Calculated properties

DFT-r2SCAN predicts that an O atom (bonded to 3 In; to 3 In and 1 Zn without the defect; 3.77 Å from the defect) at an O vacancy (charge +2; the missing O was bonded to 1 In, 1 Ga and 2 Zn; nearest metals Zn at 2.2 Å, In at 2.5 Å, Ga at 2.7 Å, Zn at 3.0 Å and In at 3.5 Å) in a-InGaZnO4 cooled at a rate of 3 × 10¹² K/s (remark: not checked against measurements; a learned potential made the glass; includes a lasting rearrangement of the glass; without the cell's charged background, about 0.2 eV higher per unit of positive charge; with the core hole its sign may differ) has an O 1s binding energy shift in the initial-state approximation, relative to the O mean in the pristine film of -0.44 eV and a change in the atom's initial-state O 1s binding energy on introducing the defect of -0.27 eV.